CaTiF6 (Fm-3m), (100) surface by r2SCAN -> ionization potential (IP) 9.69 eV